Q: What does PET-OMat-S (machine-learned potential) give for Sc substituting for Nb (next to 2 Al, 6 Mo and 6 Nb) in Nb6Mo5Al in C2/m (1 in 12)?
A: The substitution energy is 0.52 eV.

Q: What does optPBE-vdW give for tetragonal Pb$_{2}$AlTi$_{5}$(1 0 1) surface in I4/mcm (11.6 Å thin film)?
A: The density of states within about 0.2 eV of the Fermi level is 1.326 states/eV per atom.

Q: What does r2SCAN give for monoclinic SnEuF$_{7}$(0 0 1) surface in P2$_{1}$ (8.1 Å thin film)?
A: The surface energy is 0.62 J/m².

Q: What does PBEsol give for tetragonal ZnAcPO in P4/nmm?
A: The elastic constant C13 is 48.71 GPa, the elastic constant C33 is 100.8 GPa, the elastic constant C44 is 40.30 GPa, the Poisson's ratio (Hill average) is 0.259, the longitudinal speed of sound in a polycrystal is 4.250 km/s and the transverse speed of sound in a polycrystal is 2.422 km/s.